First-principles data

ordered Na₀.₅Li₁.₅SrO₂ [Cm, #8] / DFT (PBEsol) (remark: doubtful) / hole conductivity effective mass (directional harmonic mean): 1.664 m₀
CsKGaCl5 [Imm2] / DFT (PBEsol) (remark: doubtful) / hole conductivity effective mass (directional harmonic mean): 2.212 m₀
AgTaCl6 [R-3] / BEEF-vdW / hole conductivity effective mass (directional harmonic mean): 2.391 m₀ / Hill-averaged shear modulus G_H: 5.97 GPa / VRH-averaged elastic modulus E: 15.92 GPa / elastic stiffness c11: 23.90 GPa / elastic stiffness c12: 11.18 GPa
Na₂LiPO₄ [I4̄2m, #121] / r2SCAN meta-GGA / hole conductivity effective mass (directional harmonic mean): 3.550 m₀
Cd₄Zn₂Se₃STe₂ [C2, #5] / DFT (PBEsol) / hole conductivity effective mass (directional harmonic mean): 0.159 m₀ / Hill-averaged shear modulus G_H: 17.29 GPa / VRH-averaged elastic modulus E: 46.76 GPa / max. Γ phonon freq. (computed cell): 262.4 1/cm / excess enthalpy over a mechanical mixture of I4̄m2 Cd₂ZnS₂Te and I4̄m2 Cd₂ZnSe₂Te: 1.383 meV per atom / Poisson's ratio ν_H in the Hill approximation: 0.352
KRhTe₂ [P3̄m1, #164] / rev-vdW-DF2 / hole conductivity effective mass (directional harmonic mean): 0.634 m₀ / Hill-averaged shear modulus G_H: 24.70 GPa / VRH-averaged elastic modulus E: 62.12 GPa / elastic stiffness c11: 88.84 GPa / elastic stiffness c12: 30.01 GPa
LuIn₂GaN₄ [P3m1, #156] / LAK / hole conductivity effective mass (directional harmonic mean): 0.660 m₀
Cd₃Be₃Se₅Te [P3m1, #156] / DFT (PBEsol) / hole conductivity effective mass (directional harmonic mean): 0.328 m₀
Na₆S₂Se [I4/mmm, #139] / mTASK (remark: doubtful) / hole conductivity effective mass (directional harmonic mean): 2.326 m₀
BaPdO₃ [C2/m, #12] / DFT (PBEsol) (remark: doubtful) / hole conductivity effective mass (directional harmonic mean): 2.255 m₀
Mg₂SiTe₄ [I4̄2m, #121] / DFT (PBEsol) (remark: doubtful) / hole conductivity effective mass (directional harmonic mean): 0.585 m₀
NaAg₃Br₃I [Cm, #8] / r2SCAN meta-GGA / hole conductivity effective mass (directional harmonic mean): 0.833 m₀ / max. Γ phonon freq. (computed cell): 178.4 1/cm / excess enthalpy over a mechanical mixture of I4̄2m Ag₄Br₃I and I4̄2m Na₄Br₃I: -0.133 meV per atom
AgC₂N₃ [Cmcm, #63] / r2SCAN+D3(BJ) (remark: doubtful) / hole conductivity effective mass (directional harmonic mean): 1.097 m₀
Sr₂Sc₂O₅ [C2/m, #12] / mTASK / hole conductivity effective mass (directional harmonic mean): 1.461 m₀
Cs₂ZnO₂ [Ibam, #72] / DFT (PBEsol) (remark: doubtful) / hole conductivity effective mass (directional harmonic mean): 2.620 m₀
ordered Ba₀.₈Sr₀.₂O [I4/m, #87] / r2SCAN+D4 / hole conductivity effective mass (directional harmonic mean): 0.988 m₀
Cs2PtS2 [Immm] / r2SCAN meta-GGA / hole conductivity effective mass (directional harmonic mean): 1.131 m₀
ordered Sc₀.₂₅In₀.₃₇₅Ga₀.₃₇₅N [P3m1, #156] / r2SCAN meta-GGA / hole conductivity effective mass (directional harmonic mean): 0.475 m₀
RbMgP [P4/nmm, #129] / DFT (PBEsol) / hole conductivity effective mass (directional harmonic mean): 0.705 m₀ / Hill-averaged shear modulus G_H: 19.61 GPa / VRH-averaged elastic modulus E: 47.75 GPa / elastic stiffness c11: 72.73 GPa / elastic stiffness c12: 9.10 GPa
NaBTiO4 [I-4] / DFT (PBEsol) (remark: doubtful) / hole conductivity effective mass (directional harmonic mean): 3.354 m₀
Li₂PbCl₄ [C2/m, #12] / DFT (PBEsol) / hole conductivity effective mass (directional harmonic mean): 1.410 m₀ / Hill-averaged shear modulus G_H: 5.92 GPa / VRH-averaged elastic modulus E: 15.06 GPa / Poisson's ratio ν_H in the Hill approximation: 0.273 / longitudinal sound speed in the polycrystalline material: 2.369 km s⁻¹
ordered LaAl₀.₅Ga₀.₅O₃ [R3̄, #148] / r2SCAN meta-GGA (remark: doubtful) / hole conductivity effective mass (directional harmonic mean): 1.638 m₀
Al₂SiSe [I4̄2d, #122] / AM05 / hole conductivity effective mass (directional harmonic mean): 0.559 m₀
ordered Na₀.₅Li₀.₅SnF₃ [R3, #146] / DFT-LDA / hole conductivity effective mass (directional harmonic mean): 2.655 m₀
ordered In₀.₈Al₀.₂As₀.₂P₀.₈ [R3m, #160] / DFT-LDA (remark: doubtful: the gap is so narrow that the bands may be inverted) / hole conductivity effective mass (directional harmonic mean): 0.090 m₀
ordered Al₀.₄In₀.₂Ga₀.₄As [Cm, #8] / DFT (PBEsol) / hole conductivity effective mass (directional harmonic mean): 0.130 m₀ / Hill-averaged shear modulus G_H: 37.63 GPa / VRH-averaged elastic modulus E: 95.14 GPa / max. Γ phonon freq. (computed cell): 355.0 1/cm / excess enthalpy over a mechanical mixture of Imm2 Al₃Ga₂As₅ and Imm2 In₃Ga₂As₅: 3.475 meV per atom / Poisson's ratio ν_H in the Hill approximation: 0.264
LiSr₂AgSb₂ [P6̄m2, #187] / AM05 (remark: doubtful: the gap is so narrow that the bands may be inverted) / hole conductivity effective mass (directional harmonic mean): 0.092 m₀
KRbNaBiF₆ [F4̄3m, #216] / r2SCAN meta-GGA / hole conductivity effective mass (directional harmonic mean): 5.418 m₀
ordered SnPtS₃.₅Te₀.₅ [Cm, #8] / DFT (PBEsol) / hole conductivity effective mass (directional harmonic mean): 0.349 m₀ / Hill-averaged shear modulus G_H: 26.37 GPa / VRH-averaged elastic modulus E: 65.68 GPa / Poisson's ratio ν_H in the Hill approximation: 0.245 / longitudinal sound speed in the polycrystalline material: 3.628 km s⁻¹
ordered Si₀.₇₅Ge₀.₂₅SSe [Imm2, #44] / HSE06+D3(BJ) / hole conductivity effective mass (directional harmonic mean): 0.901 m₀ / Hill-averaged shear modulus G_H: 11.76 GPa / VRH-averaged elastic modulus E: 29.95 GPa / max. Γ phonon freq. (computed cell): 603.2 1/cm / excess enthalpy over a mechanical mixture of Cmmm SiSSe and Cmmm GeSSe: 1.729 meV per atom / Poisson's ratio ν_H in the Hill approximation: 0.274
AlGa₅Te₆ [Cm, #8] / r2SCAN+D3(BJ) / hole conductivity effective mass (directional harmonic mean): 0.385 m₀ / max. Γ phonon freq. (computed cell): 366.4 1/cm / excess enthalpy over a mechanical mixture of C2/m GaTe and C2/m AlTe: -3.642 meV per atom
Mg₅ZnTe₃Se₃ [R3, #146] / DFT (PBEsol) / hole conductivity effective mass (directional harmonic mean): 0.406 m₀ / Hill-averaged shear modulus G_H: 13.86 GPa / VRH-averaged elastic modulus E: 37.52 GPa / elastic stiffness c11: 64.01 GPa / elastic stiffness c12: 36.05 GPa / elastic stiffness c13: 30.45 GPa